Si(001)-(2×1):H surface, apart from the reacting sites, reaction GeCl2(g) → GeCl2* (addition to dangling bonds; the Ge atom bridges the two sites) at the two atoms of one dimer (bare Si and bare Si), surface cell area 2.36 nm² / RPBE//r²SCAN+rVV10 (remark: r2SCAN+rVV10 missed its lab check on barriers; a barrierless path may exist; a lower path may exist) / activation barrier (from the adsorbed state): 1.23 eV / transition-state energy (relative to the separated reactants): -0.25 eV / reverse barrier: 0.69 eV
α-cristobalite SiO2(101) with 4.9 single silanols per nm², etch step (*O)GeF3 + HCl(g) → *OH + GeClF3(g) (HCl breaking the last Ge-O back bond; once the site has reacted with 2 HF; Ge in place of the reacting Si atom; the site also has a dative bond to *OH), 1.63 nm² cell / r²SCAN+rVV10 (remark: this method missed its lab check on barriers) / activation barrier (from the adsorbed state): 0.94 eV / transition-state energy (relative to the separated reactants): 0.52 eV / reverse barrier (from the adsorbed products): 1.03 eV
Ge(100)-(2×1), with one H on each dimer atom, reaction Ge-H* + SiH2Cl2 → Ge-Cl* + SiH3Cl, 1.28 nm² cell / r²SCAN+rVV10 (remark: this method missed its lab check on barriers) / activation barrier (from the adsorbed state): 1.35 eV / transition-state energy (relative to the separated reactants): 1.05 eV
otherwise H-covered 4H-SiC(0001) with bilayer steps, reaction NH3(g) → NH2* + H* (dissociative adsorption; NH2 goes to the Si atom and H to the C atom) at an atom of a step's edge and a top atom bonded to it (bare C and bare Si), 2.62 nm² cell / RPBE//r²SCAN+rVV10 (remark: r2SCAN+rVV10 missed its lab check on barriers) / activation barrier (from the adsorbed state): 0.69 eV / transition-state energy (relative to the separated reactants): -0.51 eV / reverse barrier: 2.32 eV
Si$_{0.5}$Ge$_{0.5}$(100)-(2×1):Cl (1 Cl per dimer atom), reaction Cl* + GeH4 → H* + GeH3Cl, 1.22 nm² surface unit cell / r²SCAN+rVV10 (remark: this method missed its lab check on barriers; one random arrangement of the alloy) / activation barrier (from the adsorbed state): 1.40 eV / transition-state energy (relative to the separated reactants): 1.26 eV
a-Al$_2$O$_3$ with a surface OH coverage of 7.2 per nm², reaction O-H* + MoOCl4 → O-MoOCl3* + HCl at a full inhibitor layer of aniline (bound by aniline + OH* → C6H6N* + H2O; 4.5 per nm²), 1.11 nm² surface unit cell / optB88-vdW//r²SCAN+rVV10 (remark: not checked against measurements; from a constrained structure, not a true saddle; one patch of a glass that a learned potential made; the adsorbed precursor is ionized, so this holds only at about one per cell; the slab has a lower form) / activation barrier (from the adsorbed state): 3.38 eV
β-Si$_3$N$_4$(0001) with a NH$_2$ coverage of 6.0 nm⁻² and a NH coverage of 6.0 nm⁻², etch step (*N)2SiF2 + FNO(g) → (*N)SiF3 + *N(NO) (FNO breaking the Si-N back bond; once the site has reacted with 1 HF; the site also has a dative bond to *NH2), surface unit cell of 1.50 nm² / HSE06-D3(BJ)//r²SCAN+rVV10 (remark: r2SCAN+rVV10 missed its lab check on barriers; a lower path may exist) / activation barrier (from the adsorbed state): 0.64 eV / transition-state energy (relative to the separated reactants): 0.30 eV / reverse barrier: 1.03 eV / overall barrier (largest rise from any state to a later one): 0.74 eV